silicon substituting for aluminum near the interface of amorphous Al₂O₃ on amorphous InGaZn₄O₇, site in the amorphous Al₂O₃ film, 0.8 Å off interface 1, CN = 4 (O) / HISS (remark: one site in one model; shallow levels aren't counted) / Fermi-level-independent charge state in the band gap of amorphous InGaZn₄O₇ 1 e
C interstitial near the amorphous HfO₂/amorphous InGaZn₄O₇ interface, 0.4 Å inward from interface 2 in amorphous HfO₂, bonded to 3 O at q = +4 and to 2 O + 1 Zn at q = +2 / r²SCAN (remark: one site in one model; shallow levels aren't counted; its depth differs with its charge) / Fermi-level-independent charge state in the band gap of amorphous InGaZn₄O₇ 4 e